DFT results

- TiNiGe [P-6m2]: r2SCAN+rVV10 mean density of states in a window of roughly ±0.2 eV centred on EF 0.621 states/eV per atom, mean carrier speed at the Fermi energy 3.185 10⁵ m/s